Calculations on a solid solution of 40 mol% GaAs in GaP, Be-doped at a level of 10^18.8 cm⁻³, after growth at 1000 °C with anion share 0.4 with VASP (PBEsol) yield a log₁₀(p/cm⁻³) of 18.80, a log10 dopant solubility [cm^-3] of 20.67 and a supersaturation Δμ of -0.869 eV.
Calculations on NaZn3AlS5 (Pmn2_1, #31) with r2SCAN+rVV10 yield a magnetization M of 0.00 μ_B/atom.